Formula  Space group  Functional  Result
potassium hexafluoromanganate(IV)  Fm-3m, No. 225  PBE0  max. atomic spin moment ms 2.877 μB
ordered Sc0.75Ga0.25N  R-3m, No. 166  SevenNet-l3i5 (machine-learned potential)  volume per atom 11.1 Å³/atom